DFT results

Si2GeO6 (space group No. 5)
functional: PW91
remark: doubtful: it includes the strain energy of another functional's geometry
E_mix (ref. SiO2 and GeO2, both P3221): 13.51 meV atom⁻¹